We ran r²SCAN+rVV10 on tetrakis(dimethylamido)hafnium adsorbed on a full inhibitor layer of trichloro(propyl)silane (bound by Si(nPr)Cl3 + H* → SiC3H7Cl2* + HCl; 2.6 per nm²) on amorphous Si3N4 with 4.3×10¹⁴ cm⁻² NH2 and 4.3×10¹⁴ cm⁻² NH (supercell area of 1.16 nm²) (remark: one patch of a glass that a learned potential made; the slab has a lower form) and found that its shortest H–Cl distance between the molecule and an inhibitor (H in the molecule, Cl in the inhibitor) is 2.69 Å, its h(Hf) of the precursor above the uppermost heavy atom of the unperturbed layer is 1.5 Å and its net Bader charge on the adsorbed molecule is 0.01 e.